Computed values

At the r2SCAN + one-dimensional multiphonon theory with HSE06 coupling level, the B interstitial in monoclinic HfO2 (spin state with total moment 0 μB for defect charge -1 and 1 μB for defect charge -2) (remark: one charge is never the lowest (negative U); from an extrapolated curve; such values missed their lab check badly, and real capture can be far faster) shows a σn (direct multiphonon, 300 K, q = -1) of 2.2e-20 cm².
At the DFT-r2SCAN level, diamond-cubic Si (Fd-3m) with 3.12% of its atoms replaced by In (1.5×10²¹ cm⁻³) (without spin-orbit coupling, periodic arrangement of neutral dopant atoms, undoped bulk r2SCAN cell dimensions) (remark: not checked against measurements) shows a doping shift ΔEv of the lowest-energy component of the split VB edge of -0.830 eV, a Bloch spectral weight of the lowest level of the split VBM of 15 %, a shift of the second-lowest VBM sublevel (doped − undoped) of 0.305 eV and a spectral weight (SW) of the second lowest of the levels split from the top of the valence band of 82 %.
At the DFT-r2SCAN level, a Ga atom (neighbours O at 1.82, 1.85, 1.90 and 2.31 Å; H at 1.69 Å; nearest metal Ga at 2.95 Å; 1.69 Å from the defect) at an O vacancy holding one H (charge +1; as H on metal; the missing O was bonded to 3 In and 1 Ga; nearest metals Ga at 1.8 Å, In at 2.3 Å, In at 2.4 Å, Ga at 3.2 Å and In at 3.3 Å) in amorphous In-Ga oxide (In:Ga = 1:1) (remark: such values missed their lab check; a learned potential made the glass) shows a ⁷¹Ga NMR quadrupolar coupling parameter C_Q of -8.7 MHz and an asymmetry parameter of the nuclear quadrupole interaction of 0.35.
At the scalar-relativistic r2SCAN level, a neutral Se atom interacting with a neutral Pb atom in vacuum (spin-polarized (unrestricted), lowest state found) shows a net number of unpaired electrons at 0.9 Å of 0.00, a net number of unpaired electrons at 1 Å of 0.00, a net number of unpaired electrons at 1.1 Å of 0.00, a net number of unpaired electrons at 1.2 Å of 0.00, a net number of unpaired electrons at 1.3 Å of 0.00 and a net number of unpaired electrons at 1.4 Å of 0.00.
According to LAK on r2SCAN geometries, an O atom (bonded to 4 In; 3.84 Å from the defect) at interstitial H (charge +1; as a hydroxyl; nearest metals In at 2.6 Å, In at 2.6 Å, Ga at 2.7 Å, In at 3.1 Å and Zn at 3.2 Å) in amorphous mixed oxide of indium, gallium and zinc in the atomic proportions 10:1:1 (remark: such values missed their lab check; a learned potential made the glass) has a ¹⁷O NMR quadrupolar coupling parameter C_Q of 1.18 MHz.
At the r2SCAN-D4/SMD//B3LYP-D4 level, the aqueous cleavage of the Si-O bond of Si(OSiH3)2(SiH3)-OSiH3 (a cluster model of silicon's native oxide) by water (associative route in pure H₂O, 3 explicit waters in addition to the reactants) (remark: this method missed its lab check; the change with temperature is unreliable) shows a log10(k_Eyring/s⁻¹) per bond at 80 °C in pure water of -1.0 and a log10(k_Eyring/s⁻¹) per bond at 160 °C in pure water of -0.4.
According to r2SCAN+rVV10, the etch step (*O)HfF3 + HCl(g) → *OH + HfClF3(g) (HCl breaking the last Hf-O back bond; once the site has reacted with 2 HF; Hf in place of the reacting Si atom; the site also has a dative bond to *OH) on α-cristobalite SiO2(101) with 4.9 single silanols per nm² (1.63 nm² cell) (remark: the reference surface relaxed to a lower form; the saddle covers only a later part of the step) has a Δμz per cell (TS − initial surface, z pointing out of the surface) of 0.12 e Å.
According to r2SCAN+rVV10, the reaction SiH3(NSi2H6) → SiH2(NSi2H6)* + H* at a full inhibitor layer of aniline (bound by aniline → C6H6N* + ½ H2; 2.0 per nm²), less one molecule per cell, on clean W(110) (1.48 nm² periodic slab model) has a Bader charge of the reacting W atom at the transition state of 0.20 e, a Bader charge of the reacting Si atom at the transition state of 1.86 e and a Bader charge of the reacting H atom at the transition state of -0.38 e.
According to scalar-relativistic r2SCAN, an isolated pair of neutral F and Bi atoms (lowest electronic state found, relative to the separate atoms) (remark: not checked against measurements; lacks spin-orbit coupling, which matters here) has an E_int at R = 1.5 Å of 3.363 eV, an E_int at R = 1.6 Å of -0.112 eV and an E_int at R = 1.8 Å of -3.272 eV.
According to ωB97M-V/C-PCM//B3LYP-D4, the wet-etch step in which HCl in water breaks the Ga-Sb bond of the GaSb cluster model GaCl2(H2O)-SbH2 (1 M pre-complexed etchant, +3 explicit H2O, new metal-ligand bond forms first) (remark: this method missed its lab check; includes the metal's uptake of water; the metal may hold too few waters) has a complexation free energy at 25 °C (reactant complex minus separated reactants) of 10.9 kJ/mol, a ΔG‡ of the first step (concerted Ga–Cl formation and Ga–O cleavage) measured from the separated reactants at 25 °C of 31.4 kJ/mol, a relative free energy ΔG of IM1 at 25 °C (bond still intact, new ligand other than water at the metal centre, separated reactants taken as zero) of -16.0 kJ/mol, a G(TS2) − G(separated reactants) for H transfer at 25 °C of 66.3 kJ/mol, a G(INT2) − G(separated reactants) at 25 °C (bond intact, new non-aqua ligand on the metal) of 46.7 kJ/mol and a G_rel of the 3rd TS (Ga-Sb bond-breaking step, T = 25 °C, zero at isolated reactants) of 45.5 kJ/mol.
At the r2SCAN ΔSCF level, a H–F defect pair (H_{i}–F_{O}) in corundum (Al2O3) (charge 0, atom: F with 3 Al at 1.76 to 2.16 Å and 1 O at 2.25 Å, part of the defect) (remark: such values missed their lab check, which had only other elements) shows a F 1s core-level shift with respect to F_O in the +1 charge state of -2.60 eV, an initial-state contribution to the F 1s core-level shift relative to substitutional F on the O site in charge state +1 of -2.58 eV and a final-state screening term in ΔEB(F 1s) relative to F_O(q = +1) of -0.02 eV.
At the ωB97M(2)//PBE0-D3(BJ) level, the gas-phase reaction ZnHI → Zn + HI (remark: not checked against measurements) shows a ΔH(298 K) of reaction of 137.1 kJ/mol.
According to PBEsol ΔSCF on r2SCAN+rVV10 geometries, an O atom (in C2F3O2; bonded to C, and to Ir of the surface; one of 2 alike) of reacted CF3COOH (split into C2F3O2 (on Ir) and H (on O)) on Ir(111) with a quarter monolayer of O adsorbed at fcc hollows in a (2×2) pattern (coverage 0.98 × 10¹⁴ cm⁻²) (remark: not checked against measurements; other products may be lower) has an O 1s BE shift (after adding the work function of the surface without adsorbates, reference: O attached to C in CF3COOH vapor) of -1.85 eV.
At the B2GP-PLYP-D3(BJ)//ωB97X-D3(BJ) level, gaseous RhF2 (name: rhodium difluoride) (remark: not checked against measurements) shows an ionization energy without geometry relaxation of 10.99 eV, an AIE of 10.76 eV, an electron affinity at the fixed neutral geometry of 2.51 eV, an EA_adiab of 2.64 eV and a vertical detachment energy of the anion of 2.87 eV.
At the r2SCAN+rVV10//rev-vdW-DF2 level, the elementary step AlH2(CH3)* → AlH(CH3)* + H* at the Al/Co-terminated (110) surface of CoAl (remark: the same calculation in rev-vdW-DF2 missed its lab check; the slab's lower magnetic state isn't used) shows an activation energy from the adsorbed reactant of 0.01 eV and an apparent activation barrier, referenced to the gas-phase reactant of -4.21 eV.
According to DFT-r2SCAN, HfO2 (polar orthorhombic Pca2₁) doped with Ba on 3.12% of the cation sublattice and charge-balanced by vacancies on 1.56% of O sites (coherently strained (001) film, +2% biaxial, disorder represented by one Hf31BaO63 quasirandom cell, single ferroelectric domain, 1-axis long, 3-axis parallel to the fluorite-referenced polarization) (remark: not checked against measurements) has a stiffness coefficient C44 of 84 GPa, a stiffness coefficient C55 of 54 GPa and a stiffness coefficient C66 of 96 GPa.
At the CCSD(T)//ωB97X-D3(BJ) level, the gas-phase dissociative electron attachment e⁻ + Zn(NHtBu) → Zn + NHtBu⁻ (remark: not checked against measurements) shows a minimum energy thermochemically required for the reaction at 0 K of 0.13 eV.
According to HSE06 on r2SCAN geometries, an In atom (with a share of the trapped electrons; neighbours O at 2.14, 2.17, 2.23 and 2.61 Å; nearest metal Zn at 2.66 Å; 2.4 Å from the defect) at interstitial H (charge -1; as a hydroxyl; nearest metals Ga at 2.3 Å, In at 2.4 Å, Ga at 2.6 Å, Zn at 2.6 Å and In at 2.6 Å) in amorphous mixed oxide of indium, gallium and zinc in the atomic proportions 1:2:1 (remark: such values missed their lab check, which had only other elements; a learned potential made the glass; metals trap two of the electrons, and in HSE06 such forms are almost never as stable as charge +1; includes a lasting rearrangement of the glass) has a C_Q(¹¹⁵In) of -392 MHz and an asymmetry parameter of the nuclear quadrupole interaction of 0.34.
At the HSE06 ΔSCF on r2SCAN geometries level, an O atom (neighbours In at 2.15 Å (which has 6 O), In at 2.18 Å (5 O), In at 2.24 Å (4 O), In at 2.42 Å (5 O); 2.91 Å from the defect) at an O vacancy holding one H (charge +1; as H on metal; the missing O was bonded to 3 In; nearest metals In at 1.9 Å, In at 2.0 Å, In at 2.9 Å, In at 3.6 Å and In at 3.7 Å) in amorphous-phase In2O3 (remark: not checked against measurements; a learned potential made the glass; without the cell's charged background, about 0.2 eV higher per unit of positive charge) shows an O 1s XPS binding energy shift vs. the mean over O atoms in the defect-free film of 0.33 eV.
At the transition-state theory on optB88-vdW//r2SCAN+rVV10 level, the reaction Mo(PhEt)2 → Mo(PhEt)* + PhEt* (Mo(PhEt)2 = bis(ethylbenzene)molybdenum) at a full inhibitor layer of butylphosphonic acid (bound by BuPO3H2 → PC4H10O3* + ½ H2; 5.9 per nm²), less one molecule per cell, on bare Mo(110) (1.54 nm² cell, gas at 10 Pa) (remark: not checked against measurements; a structure isn't fully relaxed; a surface atom is drawn up, over an unknown barrier; from a constrained structure, not a true saddle; its electronic state is in doubt; the inhibitors move aside, over an unknown barrier; the reference layer relaxed to a lower form; with estimated vibrations) shows a common logarithm of the forward reaction rate coefficient (per second, from the adsorbed state) at 250 °C of -68.1.
According to r2SCAN+rVV10 on rescaled r2SCAN geometries, the V_C–H complex in Ti2CN [I41/amd, tetragonal] (6 Ti adjacent to H, one N atom relocated from its regular position to one of the C sites) (remark: not checked against measurements; the lone vacancy reconstructs, with one N atom moved from its own site to a site of C) has an interstitial H–vacancy binding energy without zero-point correction (positive = attractive) of 2.20 eV and an Eb(H–vacancy) for interstitial H (positive = bound, incl. r²SCAN ZPE) of 2.36 eV.
At the RPBE level, Ru vacancy in Ru2Al3 [I4/mmm] (remark: the same calculation in r2SCAN missed its lab check on diffusion in compounds; uses lower magnetic states in which it wasn't relaxed) shows an Em in the basal plane of 2.30 eV and an Ea for diffusion in the a–b plane, formation energy included, stoichiometric material at 300 °C of 4.17 eV.
According to r2SCAN-D4/SMD//B3LYP-D4 with 12 explicit outer waters, the complexation reaction [TiO(HPO4)(H2O)4] + H3PO4 ⇌ [TiO(H2PO4)2(H2O)3] + H2O in aqueous medium (ligand, in any protonation state: phosphate) (remark: not checked against measurements, and ωB97M-V/SMD's mean absolute error on binding constants is 1.8 log units) has a base-10 logarithm of the equilibrium constant at 25 °C of 2.0.
At the LAK on r2SCAN geometries level, an In atom (neighbours O at 2.10, 2.24, 2.26, 2.27, 2.31 and 2.35 Å; nearest metal Ga at 3.10 Å; 4.53 Å from the defect) at an O vacancy (charge +1; the missing O was bonded to 2 In and 1 Ga; nearest metals In at 2.0 Å, In at 2.1 Å, Ga at 2.8 Å, Zn at 3.7 Å and Ga at 3.8 Å) in amorphous mixed oxide of indium, gallium and zinc in the atomic proportions 2:1:1 (remark: not checked against measurements; a learned potential made the glass; the isotropic part lacks core polarization; this form is never the stable one in HSE06) shows an isotropic ¹¹⁵In HFCC of 21.6 MHz, a principal value of A(¹¹⁵In) with the smallest magnitude of 21.1 MHz, a ¹¹⁵In hyperfine interaction along the principal axis of second-strongest coupling of 21.5 MHz and a largest-magnitude eigenvalue of the In-115 hyperfine matrix of 22.1 MHz.